DFT results

* Y,Ga-codoped polar orthorhombic (Pca2_1) Hf0.5Zr0.5O2 with Y on 3.12% and Ga on 3.12% of the cation sites and compensating vacancies on 1.56% of the O sites, at zero stress, single quasirandom Hf15Zr15YGaO63 supercell without domain walls, tensor axes: 1 long axis, 3 along P (P = 0 in fluorite): r2SCAN (remark: not checked against measurements) piezoelectric constant e33 -1.14 C m⁻², piezoelectric constant e31 -1.61 C m⁻², piezoelectric constant e32 -1.46 C m⁻², piezoelectric constant e15 -0.22 C m⁻², piezoelectric constant e24 0.71 C m⁻²
* Ce-doped polar orthorhombic Hf0.5Zr0.5O2 (Pca2₁) with Ce on 12.5% of cation sites, film orientation (111), biaxial strain 0%, alloy model: one Hf14Zr14Ce4O64 SQS, domain state: single, tensor axes: 1 = long axis, 3 = P direction from the fluorite reference: PBEsol (remark: not checked against measurements) piezoelectric constant e33 -1.44 C m⁻², piezoelectric constant e31 -1.32 C m⁻², piezoelectric constant e32 -1.40 C m⁻², piezoelectric constant e15 -0.14 C m⁻², piezoelectric constant e24 0.73 C m⁻²
* polar orthorhombic (Pca21) ZrO2 with Gd on 6.25% of the cation sites and compensating vacancies on 1.56% of the O sites, film orientation (001), biaxial strain -1%, alloy model: one Zr30Gd2O63 SQS, domain state: single, tensor axes: 1 = long axis, 3 = P direction from the fluorite reference: r2SCAN (remark: not checked against measurements; functionals disagree widely) piezoelectric constant e33 -0.62 C m⁻²
* polar orthorhombic (Pca21) ZrO2, (001) film at -1% biaxial strain, single domain, axis 1 the long one and 3 along the polarization as counted from fluorite: r2SCAN (remark: not checked against measurements) piezoelectric constant e33 -1.14 C m⁻², piezoelectric constant e31 -1.42 C m⁻², piezoelectric constant e32 -1.87 C m⁻², piezoelectric constant e15 -0.19 C m⁻², piezoelectric constant e24 0.80 C m⁻²
* Ca and Ge co-doped wurtzite GaN (8.33% and 8.33% of cation sites, respectively), zero stress, single Ga40Ca4Ge4N48 SQS, monodomain state: HSE06 (remark: not checked against measurements) piezoelectric constant e33 0.78 C m⁻², piezoelectric constant e31 -0.39 C m⁻², piezoelectric constant e15 -0.32 C m⁻², effective piezoelectric stress coefficient e31,f of a clamped film -0.62 C m⁻²
* polar orthorhombic (Pca21) HfO2 with Zn on 9.38% of the cation sites and compensating vacancies on 4.69% of the O sites, stress-free, one quasi-random Hf29Zn3O61 cell, single domain, axis 1 the long one and 3 along the polarization as counted from fluorite: PBEsol (remark: not checked against measurements) piezoelectric constant e33 -0.93 C m⁻², piezoelectric constant e31 -0.34 C m⁻², piezoelectric constant e32 -0.95 C m⁻², piezoelectric constant e15 0.16 C m⁻², piezoelectric constant e24 0.78 C m⁻²
* ZnO in the wurtzite structure with 6.25% of its O atoms removed without charge compensation, unstrained single-domain Zn48O45 supercell: PBEsol (remark: not checked against measurements) piezoelectric constant e33 1.11 C m⁻², piezoelectric constant e31 -0.52 C m⁻², piezoelectric constant e15 -0.39 C m⁻², effective piezoelectric stress coefficient e31,f of a clamped film -1.04 C m⁻²
* polar orthorhombic (Pca21) ZrO2 with La on 12.5% of the cation sites and Nb on 12.5% of the cation sites, at zero stress, single quasirandom Zr24La4Nb4O64 supercell without domain walls, tensor axes: 1 long axis, 3 along P (P = 0 in fluorite): LDA (remark: not checked against measurements) piezoelectric constant e33 -1.84 C m⁻², piezoelectric constant e31 -2.04 C m⁻², piezoelectric constant e32 -1.92 C m⁻², piezoelectric constant e15 -0.19 C m⁻², piezoelectric constant e24 1.20 C m⁻²
* Li and Si co-doped wurtzite GaN (4.17% and 8.33% of cation sites, respectively), zero stress, single Ga42Si4Li2N48 SQS, monodomain state: r2SCAN+rVV10 (remark: not checked against measurements) piezoelectric constant e33 0.80 C m⁻², piezoelectric constant e31 -0.42 C m⁻², piezoelectric constant e15 -0.30 C m⁻², effective piezoelectric stress coefficient e31,f of a clamped film -0.62 C m⁻²
* polar orthorhombic HfO2 (S.G. 29, Pca21), 3.12% O site vacancies, uncompensated, fully relaxed Hf32O62 supercell, single-domain, x_1 along the long axis and x_3 along P, with P referenced to fluorite: LDA (remark: not checked against measurements) piezoelectric constant e33 -1.76 C m⁻², piezoelectric constant e31 -1.15 C m⁻², piezoelectric constant e32 -1.35 C m⁻², piezoelectric constant e15 -0.12 C m⁻², piezoelectric constant e24 0.73 C m⁻²
* polar orthorhombic Hf0.5Zr0.5O2 (S.G. 29, Pca21), 1.56% O site vacancies, uncompensated, film orientation (111), biaxial strain 0%, alloy model: one Hf16Zr16O63 SQS, domain state: single, tensor axes: 1 = long axis, 3 = P direction from the fluorite reference: r2SCAN (remark: not checked against measurements) piezoelectric constant e33 -1.51 C m⁻², piezoelectric constant e31 -1.76 C m⁻², piezoelectric constant e32 -1.62 C m⁻², piezoelectric constant e15 -0.27 C m⁻², piezoelectric constant e24 0.68 C m⁻²
* polar orthorhombic (Pca21) Hf0.5Zr0.5O2 with La on 12.5% of the cation sites and W on 6.25% of the cation sites, at zero stress, single quasirandom Hf13Zr13La4W2O64 supercell without domain walls, tensor axes: 1 long axis, 3 along P (P = 0 in fluorite): r2SCAN (remark: not checked against measurements) piezoelectric constant e33 -1.93 C m⁻², piezoelectric constant e31 -2.97 C m⁻², piezoelectric constant e32 -1.39 C m⁻², piezoelectric constant e15 -0.31 C m⁻², piezoelectric constant e24 0.28 C m⁻²
* polar orthorhombic (Pca21) Hf0.5Zr0.5O2 with Sc on 6.25% of the cation sites and F on 3.12% of the anion sites, stress-free, one quasi-random Hf15Zr15Sc2O62F2 cell, single domain, axis 1 the long one and 3 along the polarization as counted from fluorite: r2SCAN+rVV10 (remark: not checked against measurements) piezoelectric constant e33 -1.39 C m⁻², piezoelectric constant e31 -1.55 C m⁻², piezoelectric constant e32 -1.59 C m⁻², piezoelectric constant e15 -0.25 C m⁻², piezoelectric constant e24 0.62 C m⁻²
* polar orthorhombic (Pca21) ZrO2 with Y on 12.5% of the cation sites and compensating vacancies on 3.12% of the O sites, at zero stress, single quasirandom Zr28Y4O62 supercell without domain walls, tensor axes: 1 long axis, 3 along P (P = 0 in fluorite): LDA (remark: not checked against measurements; a more distorted form of the stress-free polar phase is lower) piezoelectric constant e33 -0.96 C m⁻², piezoelectric constant e31 1.43 C m⁻², piezoelectric constant e32 -1.11 C m⁻², piezoelectric constant e15 0.17 C m⁻², piezoelectric constant e24 0.92 C m⁻²
* wurtzite Al0.67Sc0.33N with Si on 18.8% of the cation sites and compensating vacancies on 6.25% of the cation sites, stress-free, one quasi-random Al20Sc16Si9N48 cell, single domain: HSE06 (remark: not checked against measurements) piezoelectric constant e33 2.64 C m⁻², piezoelectric constant e31 -0.67 C m⁻², piezoelectric constant e15 -0.18 C m⁻², effective piezoelectric stress coefficient e31,f of a clamped film -2.32 C m⁻²
* wurtzite Al0.75Sc0.25N with Lu on 2.08% of the cation sites, stress-free, one quasi-random Al35Sc12LuN48 cell, single domain: r2SCAN+rVV10 (remark: not checked against measurements) piezoelectric constant e33 2.24 C m⁻², piezoelectric constant e31 -0.71 C m⁻², piezoelectric constant e15 -0.28 C m⁻², effective piezoelectric stress coefficient e31,f of a clamped film -1.90 C m⁻²
* wurtzite Al0.67Sc0.33N containing 2.08 at.% gadolinium relative to total cations, zero stress, single Al31Sc16GdN48 SQS, monodomain state: PBEsol (remark: not checked against measurements) piezoelectric constant e33 2.71 C m⁻², piezoelectric constant e31 -0.75 C m⁻², piezoelectric constant e15 -0.26 C m⁻², effective piezoelectric stress coefficient e31,f of a clamped film -2.71 C m⁻²
* Li and P co-doped wurtzite AlN (8.33% and 8.33% of cation sites, respectively), zero stress, single Al40Li4P4N48 SQS, monodomain state: HSE06 (remark: not checked against measurements) piezoelectric constant e33 1.25 C m⁻², piezoelectric constant e31 -0.53 C m⁻², piezoelectric constant e15 -0.28 C m⁻², effective piezoelectric stress coefficient e31,f of a clamped film -0.97 C m⁻²
* wurtzite AlN containing 41.7 at.% lutetium relative to total cations, zero stress, single Al28Lu20N48 SQS, monodomain state: LDA (remark: not checked against measurements) piezoelectric constant e33 2.49 C m⁻², piezoelectric constant e31 -0.76 C m⁻², piezoelectric constant e15 -0.30 C m⁻², effective piezoelectric stress coefficient e31,f of a clamped film -2.56 C m⁻²
* polar orthorhombic (Pca21) ZrO2 with Ga on 12.5% of the cation sites and compensating vacancies on 3.12% of the O sites, film orientation (001), biaxial strain 0%, alloy model: one Zr28Ga4O62 SQS, domain state: single, tensor axes: 1 = long axis, 3 = P direction from the fluorite reference: PBEsol (remark: not checked against measurements; the polar phase is strongly distorted) piezoelectric constant e33 -1.13 C m⁻², piezoelectric constant e31 1.10 C m⁻², piezoelectric constant e32 -2.11 C m⁻², piezoelectric constant e15 -0.01 C m⁻², piezoelectric constant e24 0.92 C m⁻²
* polar orthorhombic (Pca21) ZrO2 with La on 6.25% of the cation sites and compensating vacancies on 1.56% of the O sites, film orientation (001), biaxial strain +1%, alloy model: one Zr30La2O63 SQS, domain state: single, tensor axes: 1 = long axis, 3 = P direction from the fluorite reference: PBEsol (remark: not checked against measurements) piezoelectric constant e33 -1.84 C m⁻², piezoelectric constant e31 -2.07 C m⁻², piezoelectric constant e32 -1.89 C m⁻², piezoelectric constant e15 -0.44 C m⁻², piezoelectric constant e24 0.64 C m⁻²
* polar orthorhombic (Pca21) ZrO2 with Al on 3.12% of the cation sites, Y on 3.12% of the cation sites and compensating vacancies on 1.56% of the O sites, stress-free, one quasi-random Zr30AlYO63 cell, single domain, axis 1 the long one and 3 along the polarization as counted from fluorite: LDA (remark: not checked against measurements) piezoelectric constant e33 -1.79 C m⁻², piezoelectric constant e31 -1.15 C m⁻², piezoelectric constant e32 -1.66 C m⁻², piezoelectric constant e15 -0.11 C m⁻², piezoelectric constant e24 0.87 C m⁻²
* Ca and Zr co-doped wurtzite AlN (8.33% and 8.33% of cation sites, respectively), film orientation (0001), 0% biaxial strain, single quasi-random Al40Ca4Zr4N48 supercell, mono-domain: r2SCAN (remark: not checked against measurements) piezoelectric constant e33 1.68 C m⁻², piezoelectric constant e31 -0.63 C m⁻², piezoelectric constant e15 -0.35 C m⁻², effective piezoelectric stress coefficient e31,f of a clamped film -1.29 C m⁻²
* polar orthorhombic (Pca21) Hf0.5Zr0.5O2 with Ge on 6.25% of the cation sites, (001) film at +1% biaxial strain, one quasi-random Hf15Zr15Ge2O64 cell, single domain, axis 1 the long one and 3 along the polarization as counted from fluorite: LDA (remark: not checked against measurements) piezoelectric constant e33 -2.00 C m⁻², piezoelectric constant e31 -2.33 C m⁻², piezoelectric constant e32 -1.80 C m⁻², piezoelectric constant e15 -0.44 C m⁻², piezoelectric constant e24 0.79 C m⁻²
* polar orthorhombic (Pca21) HfO2 with La on 6.25% of the cation sites and compensating vacancies on 1.56% of the O sites, (111) film at -3% biaxial strain, one quasi-random Hf30La2O63 cell, single domain, axis 1 the long one and 3 along the polarization as counted from fluorite: PBEsol (remark: not checked against measurements) piezoelectric constant e33 -1.77 C m⁻², piezoelectric constant e31 -0.97 C m⁻², piezoelectric constant e32 -1.67 C m⁻², piezoelectric constant e15 0.02 C m⁻², piezoelectric constant e24 0.82 C m⁻²
* polar orthorhombic (Pca21) HfO2 with Y on 6.25% of the cation sites and compensating vacancies on 1.56% of the O sites, film orientation (111), biaxial strain +1%, alloy model: one Hf30Y2O63 SQS, domain state: single, tensor axes: 1 = long axis, 3 = P direction from the fluorite reference: PBEsol (remark: not checked against measurements) piezoelectric constant e33 -1.16 C m⁻², piezoelectric constant e31 -1.62 C m⁻², piezoelectric constant e32 -1.38 C m⁻², piezoelectric constant e15 -0.25 C m⁻², piezoelectric constant e24 0.65 C m⁻²
* wurtzite Al0.67Sc0.33N with B on 8.33% of the cation sites, (0001) film at +1% biaxial strain, one quasi-random Al28Sc16B4N48 cell, single domain: PBEsol (remark: not checked against measurements) piezoelectric constant e33 2.86 C m⁻², piezoelectric constant e31 -0.81 C m⁻², piezoelectric constant e15 -0.19 C m⁻², effective piezoelectric stress coefficient e31,f of a clamped film -3.07 C m⁻²
* wurtzite AlN with Ca on 12.5% of the cation sites and compensating vacancies on 4.17% of the N sites, stress-free, one quasi-random Al42Ca6N46 cell, single domain: r2SCAN (remark: not checked against measurements) piezoelectric constant e33 1.66 C m⁻², piezoelectric constant e31 -0.61 C m⁻², piezoelectric constant e15 -0.40 C m⁻², effective piezoelectric stress coefficient e31,f of a clamped film -1.21 C m⁻²
* Li and Ga co-doped wurtzite ZnO (25% and 25% of cation sites, respectively), zero stress, single Zn24Li12Ga12O48 SQS, monodomain state: HSE06 (remark: not checked against measurements) piezoelectric constant e33 1.13 C m⁻², piezoelectric constant e31 -0.43 C m⁻², piezoelectric constant e15 -0.41 C m⁻², effective piezoelectric stress coefficient e31,f of a clamped film -0.89 C m⁻²
* polar orthorhombic (Pca21) ZrO2 with Zn on 3.12% of the cation sites and W on 3.12% of the cation sites, at zero stress, single quasirandom Zr30ZnWO64 supercell without domain walls, tensor axes: 1 long axis, 3 along P (P = 0 in fluorite): HSE06 (remark: not checked against measurements) piezoelectric constant e33 -1.73 C m⁻², piezoelectric constant e31 -3.00 C m⁻², piezoelectric constant e32 -2.15 C m⁻², piezoelectric constant e15 -0.44 C m⁻², piezoelectric constant e24 0.57 C m⁻²
* polar orthorhombic (Pca21) ZrO2 with Sc on 6.25% of the cation sites and V on 6.25% of the cation sites, at zero stress, single quasirandom Zr28Sc2V2O64 supercell without domain walls, tensor axes: 1 long axis, 3 along P (P = 0 in fluorite): HSE06 (remark: not checked against measurements; the polar phase is strongly distorted) piezoelectric constant e33 -1.52 C m⁻², piezoelectric constant e31 -2.14 C m⁻², piezoelectric constant e32 -2.00 C m⁻², piezoelectric constant e15 -0.47 C m⁻², piezoelectric constant e24 0.60 C m⁻²
* polar orthorhombic (Pca21) HfO2 with Y on 3.12% of the cation sites, Gd on 3.12% of the cation sites and compensating vacancies on 1.56% of the O sites, stress-free, one quasi-random Hf30YGdO63 cell, single domain, axis 1 the long one and 3 along the polarization as counted from fluorite: HSE06 (remark: not checked against measurements) piezoelectric constant e33 -1.26 C m⁻², piezoelectric constant e31 -1.67 C m⁻², piezoelectric constant e32 -1.38 C m⁻², piezoelectric constant e15 -0.28 C m⁻², piezoelectric constant e24 0.50 C m⁻²